First-principles data

Task: estimate the DFT-PBEsol result for Sc10Ge4N3 (I4/mmm).
Answer: DOS within ~0.4 eV of EF 0.587 states/eV per atom

Q: What does BEEF-vdW give for As substituting for Nb in WC-type NbN (P-6m2) (1 in 18)?
A: The substitution energy is 4.8 eV.

Task: estimate the DFT-r2SCAN result for Ni on the Cu site (site 2 of 3) in AgCu (R-3m) (20% Ni-doped).
Answer: a 2.758 Å, average bond length at the dopant site (12 nearest neighbors) 2.612 Å and ΔV_atom/V_atom -0.884 %

Task: estimate the DFT (LDA) result for the Ta2PtPd4 (100) surface (C2/m) (8.9 Å thick film).
Answer: DOS within ~0.2 eV of EF 0.701 states/eV per atom